Computed values

spinel Y2CdS4 [Fd-3m], -0.5% biaxial strain in the (001) plane | GGA-PBEsol | calculated E<sub>g</sub>^dir: 0.965 eV